Within PET-OMAD-S (machine-learned potential), In4Al2P3As3 (space group R3) is found to have a mean atomic volume of 24.9 A^3/atom.